First-principles data

* bare Ru(0001) versus amorphous Al2O3 with 7.2 OH per nm², initial uptake of trimethylaluminium after the inhibitor (dimethylamino)trimethylsilane (100 Pa; a layer with a one-molecule gap in each cell wherever it stays), precursor at 10 Pa: transition-state theory on optB88-vdW//r²SCAN+rVV10 (no better than guessing on published processes) (remark: r2SCAN+rVV10 missed its lab check on sticking probabilities; first steps on ideal surfaces, not a film's selectivity; one patch of a glass that a learned potential made; the slab has a lower form; this approach missed its lab check on selectivity; uptake on Ru(0001) may be too high) base-10 logarithm of the uptake rate on Ru(0001) relative to Al2O3 at 150 °C 0.0